WCs₂O₄ (Pnma, orthorhombic), (001) surface plane, Cs termination above 2 O, from the bulk band edges | HSE06 hybrid DFT | electron affinity (EA) 0.06 eV
Al₂TeS₂ (I4₁md, tetragonal), (110) surface plane, S termination above Al, from the bulk band edges | r2SCAN+rVV10 | electron affinity (EA) 2.65 eV
GdBa₂Cl₇ (P2₁/c, monoclinic), (102) surface plane, 2 Cl termination above Cl, from the bulk band edges | HSE06 hybrid DFT | electron affinity (EA) 2.26 eV
AlMgBO₄ (Pnma, orthorhombic), (100) surface plane, Mg termination above 2 O, from the bulk band edges | HSE06 hybrid DFT | electron affinity (EA) -1.80 eV
Ti₇HfBa₈O₂₄ (I4mm, tetragonal), (110) surface plane, a half-occupied layer of O termination above Ba₄Ti₄O₄, from the bulk band edges | r2SCAN meta-GGA | electron affinity (EA) 3.02 eV
ZnSr₂N₂ (I4/mmm, tetragonal), (101) surface plane, Sr termination above N, from the bulk band edges | r2SCAN meta-GGA | electron affinity (EA) 0.73 eV
U₂Cs₂O₇ (C2/m, monoclinic), (001) surface plane, Cs termination above O, from the bulk band edges | HSE06 hybrid DFT | electron affinity (EA) 1.46 eV
SnIn₂Te (I4̄2d, tetragonal), (101) surface plane, a half-occupied layer of In termination above Sn, from the bulk band edges | r2SCAN+rVV10 | electron affinity (EA) 4.30 eV
Pb3P2S8 (P213), (100) surface, ending in S (out of 3 S) over S, Pb, 2 S (out of 3 S) and P, from the bulk band edges | HSE06 hybrid DFT | electron affinity (EA) 3.47 eV
Bi2InCrO6 (P21/c), (10-1) surface, ending in O over O, from the bulk band edges | r2SCAN+U | electron affinity (EA) 3.07 eV
C₁₀H₈Br₄CdN₂ (P2₁/c, monoclinic), (112̄) surface plane, HBr (out of HBr₂) termination above N, from the bulk band edges | r2SCAN+rVV10 | electron affinity (EA) 3.13 eV
PdBaNaH₃ (P6₃/mmc, hexagonal), (101̄1) surface plane, a half-occupied layer of Na termination above BaH, from the bulk band edges | HSE06 hybrid DFT | electron affinity (EA) 0.59 eV
YIrO4 (P21/c), (10-1) surface, ending in 2 O over O, from the bulk band edges | HSE06 hybrid DFT | electron affinity (EA) 5.52 eV
BaNO₃Cl (Pnma, orthorhombic), (101) surface plane, 3 O termination above Ba, from the bulk band edges | HSE06 hybrid DFT | electron affinity (EA) 2.70 eV
Zn₃CdO₄ (Pmn2₁, orthorhombic), (100) surface plane, CdZnO₂ termination above O, from the bulk band edges | r2SCAN meta-GGA | electron affinity (EA) 4.88 eV
IrCuCa₃O₆ (C2/c, monoclinic), (111̄) surface plane, Ca termination above CaO₂, from the bulk band edges | HSE06 hybrid DFT | electron affinity (EA) 2.12 eV